When the reaction [C5H7O2]* + Ru(EtCp)(NC4H4) → EtCp* + [C5H7O2]Ru(NC4H4) (Ru(EtCp)(NC4H4) = (ethylcyclopentadienyl)(pyrrolyl)ruthenium) at a full inhibitor layer of acetylacetone (enol) (bound by Hacac + NH2* → C5H7O2* + NH3; 3.4 per nm²), less one molecule per cell, on a-Si3N4 with 4.3 NH2/nm² and 4.3 NH/nm² (cell footprint 1.16 nm², gas pressure set to 10 Pa) is calculated with transition-state theory on optB88-vdW//r2SCAN+rVV10 (remark: not checked against measurements; from a constrained structure, not a true saddle; its edge-sharing tetrahedra may be unusually reactive; one patch of a glass that a learned potential made; the final products' energy is unknown; the slab has a lower form; with estimated vibrations), the log10 of the net rate per site in s⁻¹ at 150 °C, ignoring competing reactions is -63.7, the log10 of the net rate per site in s⁻¹ at 250 °C, ignoring competing reactions is -51.9 and the log10 of the net rate per site in s⁻¹ at 350 °C, ignoring competing reactions is -43.8. We ran B2GP-PLYP-D3(BJ)//ωB97X-D3(BJ) on the gas-phase dissociative ionization e⁻ + AsMe2 → AsMe + CH3⁺ + 2 e⁻ (remark: not checked against measurements) and found that its thermochemical threshold Eth(0 K) is 12.25 eV. When interstitial F in a stack of monoclinic HfO2(010) between TiN(001) electrodes with 3.7 more O per nm² (2.6 Å from the electrode's outer plane at interface 1, 9.4×10¹³ per cm²) is calculated with r2SCAN (remark: one site in one model), the defect-induced gain in Bader electrons of the electrode is -0.39, the nearest-neighbor distance of the F atom, to Hf is 2.02 Å and the fluorine Bader charge is -0.77 e. We ran PBE0-D3(BJ)/SMD//B3LYP-D4 with no outer waters on the aqueous conversion of [Ni(HO2)3(H2O)3]⁻ (octahedral, triplet, ligand bound by 3 O, protonated at O ×3) to [Ni(HO2)3(H2O)2]⁻ (square pyramidal, triplet, ligand bound by 3 O, protonated at O ×3) (balanced by liquid water; ligand, in any protonation state: peroxide) (remark: not checked against measurements) and found that its ΔG° at 25 °C is 11.0 kJ/mol. When F on O's site in a stack of monoclinic HfO2(010) between W(110) electrodes (9.7 Å from the electrode's outer plane at interface 1, in the monoclinic HfO2, at a site bonded to 3 Hf, 9.4×10¹³ per cm²) is calculated with HSE06 (remark: one site in one model), the defect charge state with EF aligned to the electrode Fermi level is 1 e, the defect-induced gain in Bader electrons of the electrode is 0.26, the nearest-neighbor distance of the F atom, to Hf is 2.16 Å and the fluorine Bader charge is -0.82 e. We ran PBEsol + transition-state theory with r2SCAN vibrations on tantalum-on-silicon-site plus silicon monovacancy pair in Ta2Si (ditantalum silicide) (I4/mcm, No. 140) (remark: the same calculation in r2SCAN missed its lab check on diffusion in compounds) and found that its base-10 logarithm of the c-axis defect diffusivity in cm²/s at 300 °C is -21.3. We ran PBEsol on an adsorbed Ti monomer on two Ti monolayers grown pseudomorphically on Ta(110) (remark: not checked against measurements; the added element's arrangement is assumed) and found that its adatom migration barrier for hopping in the most favorable direction is 0.127 eV and its adatom migration barrier for hopping in the second most favorable direction is 0.158 eV. When the gas-phase reaction between AlCl3 and SiF2 yielding the insertion product Al(SiClF2)Cl2 is calculated with collision theory for hard spheres 5 Å across (remark: not checked against measurements; no saddle was found, and the real rate may be far lower; may be far slower at low pressure), the log10 of the upper-bound bimolecular rate constant in cm³/(molecule·s) at 100 °C (high-pressure limit) is -9.5, the log10 of the upper-bound bimolecular rate constant in cm³/(molecule·s) at 200 °C (high-pressure limit) is -9.4, the log10 of the upper-bound bimolecular rate constant in cm³/(molecule·s) at 300 °C (high-pressure limit) is -9.4 and the log10 of the upper-bound bimolecular rate constant in cm³/(molecule·s) at 400 °C (high-pressure limit) is -9.4.